* CH3NC(CH3)NC* + O* -> CH2NC(CH3)NC* + OH* on Ru (0001): harmonic transition-state theory on RPBE//rev-vdW-DF2 log₁₀(k1/s⁻¹), forward step, per site with θ = 1 for each adsorbed reactant, T = 200 °C -1.7, log₁₀(k1/s⁻¹), forward step, per site with θ = 1 for each adsorbed reactant, T = 300 °C 0.9, log₁₀(k1/s⁻¹), forward step, per site with θ = 1 for each adsorbed reactant, T = 400 °C 2.6, log10(k_rev/s⁻¹) at 300 °C, per site at unit coverages 4.5